At the HSE06 hybrid DFT level, Co<sub>3</sub>WTi (No. 9) shows a calculated VBM–CBM gap of 0.00 eV.